Simulation summary

crystal  symmetry  system  theory  remark  result  measured
monoclinic ordered BiSbSe1.5Te0.5S  Cm  -  SevenNet-l3i5+D3(BJ) (machine-learned potential)  -  volume 27.3 Å^3/atom  -
tetragonal Cu2NF  P-4m2  -  GGA-PBEsol  -  elastic modulus C33 268.2 GPa; elastic modulus C44 6.71 GPa; νH 0.428  -
orthorhombic Ti2GeO6  C222  -  GGA-PBE  doubtful  me* 1.58 m₀  -
orthorhombic MnSeO3(100) surface  Pnma  12.0 Å slab  MS2  not the ground state  net spin moment 1.00 μ_B/atom  -
BeTa2  I4/mcm  -  GGA-PBEsol  -  E_form -0.15 eV per atom  -
orthorhombic MgIn2Sn  Cmmm  -  GGA-PBEsol  doubtful  density of electronic states g(E) within roughly 0.4 eV on either side of the Fermi level 0.398 states/eV per atom  -
rhombohedral ordered Cs0.25K0.75Cl(11-20) surface  R-3m  6.9 Å slab  PET-OMat-S (machine-learned potential)  -  surface energy γ 0.22 J m⁻²  -
ZrSeTe  R3m  sheet, 2 layers  PBE+D3(BJ)  -  cleavage energy Ecl 0.44 J m⁻²  -
rhombohedral ordered SnSe0.2Te0.8(11-20) surface  R-3m  6.6 Å slab  GGA-PBEsol  -  mean nearest-neighbour distance 2.915 angstrom; film thickness (nucleus to nucleus) 4.374 angstrom; minimum nearest-neighbour distance 2.745 angstrom  -
tetragonal scheelite BiVO4(001) surface  I41/a  5.8 Å slab  GGA-PBEsol  -  mean nearest-neighbour distance 1.813 angstrom; film thickness (nucleus to nucleus) 4.571 angstrom; minimum nearest-neighbour distance 1.660 angstrom  -
orthorhombic ordered In0.5Ga0.25Al0.25As  Pmm2  -  PET-OMat-S (machine-learned potential)  -  E_form -0.30 eV per atom  -
3C-SiC  F-43m  indium-on-silicon substitution, 1 of 16 replaced  r2SCAN+D3(BJ)  doubtful: it includes the strain energy of another functional's geometry  substitution energy 4.32 eV  -
orthorhombic ordered Sn0.5Si0.5O2(010) surface  Cmmm  16.1 Å slab  rev-vdW-DF2  -  E_vac − E_VBM 7.34 eV  -
cubic NiSi2(111) surface  Fm-3m  9.3 Å slab  GGA-PBE  -  WF 4.42 eV  NiSi2 (Fm-3m): work function 5.03 eV
orthorhombic FePt2Ni  Pmmm  -  MACE-MPA-0 (machine-learned potential)  -  bulk modulus K 214 GPa  -
tetragonal LuCoMnSi2  I-4m2  -  GGA-PBE  -  lattice parameter along the a axis 3.862 angstrom; lattice parameter c 9.895 angstrom  -